First-principles data

monoclinic Pb2NbO2(SeO3)2Cl [P21], S at the Cl position (S_Cl); r²SCAN with HSE06 band edges (remark: further charges may be stable); zero phonon line (electron capture at charge 0): 2.09 eV
orthorhombic Sc2SeS2 [Immm], vacancy on the S sublattice (V_S); r²SCAN with HSE06 band edges (remark: further charges may be stable); zero phonon line (hole capture at charge +1): 1.55 eV; relaxation energy (hole capture at charge +1): 0.52 eV; mean phonon energy (hole capture at charge +1): 30 meV; lower bound on the Huang Rhys factor (hole capture at charge +1): 17.4; classical barrier to nonradiative capture (hole capture at charge +1): 0.51 eV; emission peak if radiative (hole capture at charge +1): 1.03 eV
cubic diamond (C), substitutional Br impurity (Br_C); r²SCAN with HSE06 band edges; zero phonon line (hole capture at charge 0): 3.05 eV; relaxation energy (hole capture at charge 0): 0.61 eV; mean phonon energy (hole capture at charge 0): 72 meV; lower bound on the Huang Rhys factor (hole capture at charge 0): 8.4; classical barrier to nonradiative capture (hole capture at charge 0): 2.44 eV; emission peak if radiative (hole capture at charge 0): 2.44 eV
K2NiF4-type Ca2SiO4, Li at the Ca position (Li_Ca); r²SCAN with HSE06 band edges (remark: further charges may be stable); zero phonon line (electron capture at charge 0): 5.20 eV; relaxation energy (electron capture at charge 0): 1.15 eV; mean phonon energy (electron capture at charge 0): 72 meV; lower bound on the Huang Rhys factor (electron capture at charge 0): 15.9; classical barrier to nonradiative capture (electron capture at charge 0): 3.58 eV; emission peak if radiative (electron capture at charge 0): 4.05 eV
LaGaTe2 [P21/m], Te vacancy, site 2e at 0.72 0.25 0.93; r²SCAN+rVV10 with HSE06 band edges; zero phonon line (electron capture at charge +1): 0.80 eV; relaxation energy (electron capture at charge +1): 0.34 eV; mean phonon energy (electron capture at charge +1): 8 meV; lower bound on the Huang Rhys factor (electron capture at charge +1): 43.5; classical barrier to nonradiative capture (electron capture at charge +1): 0.15 eV; emission peak if radiative (electron capture at charge +1): 0.45 eV
cubic BaF2, O at the F position (O_F); r²SCAN with HSE06 band edges; zero phonon line (hole capture at charge -1): 4.46 eV; relaxation energy (hole capture at charge -1): 1.32 eV; mean phonon energy (hole capture at charge -1): 28 meV; lower bound on the Huang Rhys factor (hole capture at charge -1): 46.9; classical barrier to nonradiative capture (hole capture at charge -1): 1.88 eV; emission peak if radiative (hole capture at charge -1): 3.14 eV
orthorhombic ordered MgTe0.75S0.25 [Pmn21], Li at the Mg position (Li_Mg), Wyckoff site 4b, x = 0.23, y = 0.68, z = 0.0; r²SCAN+rVV10 with HSE06 band edges (remark: further charges may be stable); zero phonon line (electron capture at charge 0): 2.41 eV; relaxation energy (electron capture at charge 0): 0.71 eV; mean phonon energy (electron capture at charge 0): 23 meV; lower bound on the Huang Rhys factor (electron capture at charge 0): 30.8; classical barrier to nonradiative capture (electron capture at charge 0): 1.02 eV; emission peak if radiative (electron capture at charge 0): 1.70 eV
tetragonal AlPS4 [P-42c], H interstitial (H_i); r²SCAN+rVV10 with HSE06 band edges (remark: further charges may be stable); zero phonon line (hole capture at charge -1): 1.91 eV; relaxation energy (hole capture at charge -1): 0.70 eV; emission peak if radiative (hole capture at charge -1): 1.21 eV; emission width at 300 K (hole capture at charge -1): 0.49 eV
double perovskite Ba2DySbO6, vacancy on the O sublattice (V_O); r²SCAN with HSE06 band edges (remark: further charges may be stable); zero phonon line (electron capture at charge +1): 2.98 eV; relaxation energy (electron capture at charge +1): 1.25 eV; mean phonon energy (electron capture at charge +1): 56 meV; lower bound on the Huang Rhys factor (electron capture at charge +1): 22.4; classical barrier to nonradiative capture (electron capture at charge +1): 0.60 eV; emission peak if radiative (electron capture at charge +1): 1.73 eV
orthorhombic SrS3 [Aea2], P at the S position (P_S), site 4a: 0 0 0.46; r²SCAN+rVV10 with HSE06 band edges; zero phonon line (electron capture at charge 0): 1.03 eV; relaxation energy (electron capture at charge 0): 0.46 eV; mean phonon energy (electron capture at charge 0): 28 meV; lower bound on the Huang Rhys factor (electron capture at charge 0): 16.3; classical barrier to nonradiative capture (electron capture at charge 0): 0.18 eV; emission peak if radiative (electron capture at charge 0): 0.58 eV
tetragonal BaSr2AlO4F [I4/mcm], Ni at the Al position (Ni_Al); r²SCAN with HSE06 band edges; zero phonon line (electron capture at charge 0): 3.42 eV; relaxation energy (electron capture at charge 0): 1.08 eV; mean phonon energy (electron capture at charge 0): 66 meV; lower bound on the Huang Rhys factor (electron capture at charge 0): 16.4; classical barrier to nonradiative capture (electron capture at charge 0): 1.26 eV; emission peak if radiative (electron capture at charge 0): 2.34 eV
triclinic K2GeSe3 [P-1], Sb at the Ge position (Sb_Ge); r²SCAN+rVV10 with HSE06 band edges; zero phonon line (hole capture at charge -1): 1.48 eV; relaxation energy (hole capture at charge -1): 0.54 eV; mean phonon energy (hole capture at charge -1): 16 meV; lower bound on the Huang Rhys factor (hole capture at charge -1): 33.6; classical barrier to nonradiative capture (hole capture at charge -1): 0.41 eV; emission peak if radiative (hole capture at charge -1): 0.94 eV